First-principles data

Crystal & Theory & Remark & per-path rate constant for adatom exchange with a surface atom at 25 °C [s⁻¹] & per-path rate constant for adatom exchange with a surface atom at 100 °C [s⁻¹] & per-path rate constant for adatom exchange with a surface atom at 250 °C [s⁻¹] & per-path rate constant for adatom exchange with a surface atom at 400 °C [s⁻¹] \\
\hline
single Ru adatom on Cu(100) with 0.25 ML Cr substituted into the top layer & transition-state theory on r2SCAN+rVV10 with PBEsol's prefactor & not checked against measurements; functionals disagree on its spin; the added element's arrangement is assumed; the prefactor is assumed, and may be tenfold off & 2.7 & 760 & 480000 & 1.7e+07 \\